| Crystal | Space group | Method | Electronic DOS at the Fermi energy [per eV per atom] |
|---|---|---|---|
| Al<sub>3</sub>PtCa | Pnma, No. 62 | r²SCAN | 0.28 |
| PtPd<sub>3</sub>B<sub>2</sub> | Pm, No. 6 | r²SCAN | 0.27 |
| Sn<sub>7</sub>Mn<sub>2</sub>Sr<sub>3</sub> | Cmmm, No. 65 | r²SCAN | 0.36 |
| SnAu<sub>14</sub>Sb | Amm2, No. 38 | r²SCAN | 0.31 |